Q: What does PBEsol give for a neutral Al vacancy (site 3 of 3) in InGa2Al3As2P4 [P1] (36-atom cell, from the pure elements)?
A: The formation energy E<sub>f</sub> is 4.33 eV.

Task: estimate the PBE result for neutral antisite Co on the Al sublattice (10-fold site) in RuCoAl<sub>4</sub> [R-3m, no. 166] (24-atom simulation cell, with respect to the elemental phases) (remark: doubtful: it includes the strain energy of another functional's geometry).
Answer: formation energy E<sub>f</sub> 1.10 eV

Task: estimate the PET-OMat-S (machine-learned potential) result for a neutral Pt vacancy in fluorite-type PtAl2 [Fm-3m] (24-atom cell, Al-rich).
Answer: formation energy E<sub>f</sub> 1.03 eV

Q: What does optB88-vdW give for a neutral W vacancy in NbWSe<sub>4</sub> [P-6m2, no. 187] (24-atom simulation cell, with respect to the elemental phases) (remark: doubtful: it includes the strain energy of another functional's geometry)?
A: The formation energy E<sub>f</sub> is 4.16 eV.

Task: estimate the PBEsol result for a neutral Cu vacancy in Zr2CuSe4 [I41/amd] (28-atom cell, from the pure elements).
Answer: formation energy E<sub>f</sub> -0.32 eV

Task: estimate the PBE result for neutral antisite Al on the As sublattice in Al<sub>2</sub>AsSb [R3m, no. 160] (28-atom simulation cell, with respect to the elemental phases).
Answer: formation energy E<sub>f</sub> 2.95 eV

Q: What does SevenNet-0 (machine-learned potential) give for a neutral B interstitial in Pt2Sn3 [P63/mmc] (30-atom cell, Sn-rich)?
A: The formation energy E<sub>f</sub> is 0.97 eV.

Q: What does PET-MAD-S 1.6 (machine-learned potential) give for a neutral N vacancy in WMoN<sub>2</sub> [P6<sub>3</sub>/mmc, no. 194] (32-atom simulation cell, with respect to the elemental phases)?
A: The formation energy E<sub>f</sub> is 1.52 eV.

Task: estimate the LDA result for a neutral Ti vacancy (next to 6 N) in Ti3CN2 [P-3m1] (24-atom cell, from the pure elements) (remark: doubtful: it includes the strain energy of another functional's geometry).
Answer: formation energy E<sub>f</sub> 4.99 eV

Q: What does MACE-MPA-0 (machine-learned potential) give for a neutral In vacancy in CuInSn2O6 [R3] (40-atom cell, from the pure elements)?
A: The formation energy E<sub>f</sub> is 2.77 eV.

Q: What does PET-OMAD-S (machine-learned potential) give for a neutral V-on-Si antisite in A15 V3Si [Pm-3n] (32-atom cell, V-rich)?
A: The formation energy E<sub>f</sub> is 0.10 eV.

Q: What does LDA give for a neutral Ge vacancy (site 3 of 4) in Ge<sub>2</sub>Si<sub>5</sub> [Cm, no. 8] (Ge-rich environment, 42 atoms per supercell) (remark: doubtful: it includes the strain energy of another functional's geometry)?
A: The formation energy E<sub>f</sub> is 3.85 eV.

Q: What does PBE give for a neutral Y-on-Au antisite in YAu4Ag [F-43m] (24-atom cell, from the pure elements) (remark: doubtful: it includes the strain energy of another functional's geometry)?
A: The formation energy E<sub>f</sub> is -0.33 eV.

Task: estimate the LDA result for neutral antisite Si on the W sublattice (site 1 of 2) in WSiC<sub>2</sub> [P3m1, no. 156] (32-atom simulation cell, with respect to the elemental phases) (remark: doubtful: it includes the strain energy of another functional's geometry).
Answer: formation energy E<sub>f</sub> -0.04 eV

Q: What does r2SCAN give for a neutral S vacancy (site 2 of 3) in Zn<sub>5</sub>S<sub>3</sub>Se<sub>2</sub> [Cm, no. 8] (30-atom simulation cell, with respect to the elemental phases)?
A: The formation energy E<sub>f</sub> is 4.18 eV.

Task: estimate the PBEsol result for a neutral H interstitial defect in LaYGeO<sub>5</sub> [Pc, no. 7] (32-atom simulation cell, with respect to the elemental phases) (remark: doubtful: it includes the strain energy of another functional's geometry).
Answer: formation energy E<sub>f</sub> 1.63 eV

Task: estimate the r2SCAN result for a neutral C vacancy in TiNbC<sub>2</sub> [R-3m, no. 166] (28-atom simulation cell, with respect to the elemental phases) (remark: doubtful: it includes the strain energy of another functional's geometry).
Answer: formation energy E<sub>f</sub> 0.52 eV

Q: What does PET-OMat-S (machine-learned potential) give for neutral antisite Al on the Ga sublattice (site 2 of 3) in InGa<sub>3</sub>AlSb<sub>5</sub> [Cm, no. 8] (30-atom simulation cell, with respect to the elemental phases)?
A: The formation energy E<sub>f</sub> is -0.01 eV.

Task: estimate the SevenNet-0 (machine-learned potential) result for a neutral Zn vacancy in Mg3ZnO4 [R-3m] (32-atom cell, from the pure elements).
Answer: formation energy E<sub>f</sub> 4.75 eV

Q: What does PBEsol give for a neutral O vacancy (site 3 of 4) in SnGeSi2O8 [Imm2] (36-atom cell, from the pure elements)?
A: The formation energy E<sub>f</sub> is 4.87 eV.

Task: estimate the PET-OMat-S (machine-learned potential) result for a neutral H interstitial defect in Ba<sub>3</sub>SrSi<sub>8</sub> [R32, no. 155] (24-atom simulation cell, with respect to the elemental phases).
Answer: formation energy E<sub>f</sub> 0.18 eV

Q: What does PET-MAD-S 1.6 (machine-learned potential) give for a neutral Mo vacancy (site 1 of 2) in MoN [P6<sub>3</sub>/mmc, no. 194] (Mo-rich environment, 32 atoms per supercell)?
A: The formation energy E<sub>f</sub> is 0.56 eV.

Q: What does SCAN give for a neutral Pb vacancy in A15 Nb<sub>3</sub>Pb (Pb-rich environment, 32 atoms per supercell) (remark: doubtful: it includes the strain energy of another functional's geometry)?
A: The formation energy E<sub>f</sub> is 4.10 eV.

Task: estimate the PBE+D3(BJ) result for neutral antisite As on the P sublattice (site 2 of 2) in Ga<sub>3</sub>P<sub>2</sub>As [P3m1, no. 156] (24-atom simulation cell, with respect to the elemental phases) (remark: doubtful: it includes the strain energy of another functional's geometry).
Answer: formation energy E<sub>f</sub> 0.31 eV

Q: What does PBEsol give for a neutral O vacancy (site 2 of 2) in NbO<sub>2</sub> [I4<sub>1</sub>/a, no. 88] (Nb-rich environment, 24 atoms per supercell)?
A: The formation energy E<sub>f</sub> is 2.02 eV.

Task: estimate the r2SCAN result for a neutral Si vacancy (site 1 of 2) in Ge2Si [P3m1] (24-atom cell, Ge-rich).
Answer: formation energy E<sub>f</sub> 2.65 eV

Q: What does LDA give for a neutral N vacancy in Ti<sub>2</sub>CN [R-3m, no. 166] (28-atom simulation cell, with respect to the elemental phases) (remark: doubtful: it includes the strain energy of another functional's geometry)?
A: The formation energy E<sub>f</sub> is 3.10 eV.

Task: estimate the PBEsol result for a neutral Ce vacancy in Ag2CeYSe4 [C2/m] (32-atom cell, from the pure elements).
Answer: formation energy E<sub>f</sub> 3.14 eV

Task: estimate the PBE result for a neutral Se vacancy in CsSeO<sub>4</sub> [I4<sub>1</sub>/amd, no. 141] (24-atom simulation cell, with respect to the elemental phases) (remark: doubtful: it includes the strain energy of another functional's geometry).
Answer: formation energy E<sub>f</sub> -1.32 eV

Task: estimate the PET-OMat-S (machine-learned potential) result for a neutral Ag vacancy in ReAg<sub>2</sub>Cl<sub>6</sub> [R-3, no. 148] (36-atom simulation cell, with respect to the elemental phases) (remark: doubtful: it includes the strain energy of another functional's geometry).
Answer: formation energy E<sub>f</sub> 0.06 eV

Task: estimate the PBE result for neutral antisite Ta on the Nb sublattice in TaNbN<sub>2</sub> [Pmm2, no. 25] (32-atom simulation cell, with respect to the elemental phases).
Answer: formation energy E<sub>f</sub> 0.06 eV

Task: estimate the r2SCAN result for a neutral Mo-on-Al antisite in MoAlB MAB phase [Cmcm] (30-atom cell, from the pure elements).
Answer: formation energy E<sub>f</sub> 1.99 eV